Calculated properties

Compound; Symmetry; System; Method; Bulk modulus [GPa]; experimental value
NiRh2; Immm; -; MACE-MPA-0 (machine-learned potential); 245; -
Cs3Bi; Fm-3m; at 2 GPa; SevenNet-l3i5 (machine-learned potential); 14; -
Ni2AlFe; P4/mmm; -; PET-OMat-S (machine-learned potential); 164; -
ordered HgS0.625Se0.375; P3m1; -; PET-OMat-S (machine-learned potential); 45; -
HfV2WN2; P4mm; -; PET-OMat-S (machine-learned potential); 249; -
TaCd3; Pm-3m; -; r2SCAN; 113; -
Nb2RuPt; P4/mmm; -; MACE-MPA-0 (machine-learned potential); 197; -
zinc dichloride (ZnCl2); P42/nmc; -; SevenNet-0+D3(BJ) (machine-learned potential); 17; ZnCl2 (low-pressure phase): bulk modulus 15.1 GPa
InBPSb; R3m; -; r2SCAN; 77; -
ordered MoSe1.25Te0.75; Pm; -; r2SCAN+D3(BJ)-ATM; 42; -
SnPb3CGe3; Cm; -; SevenNet-0 (machine-learned potential); 45; -
Pd5Co3Ni2; Cmmm; -; MACE-MPA-0 (machine-learned potential); 177; -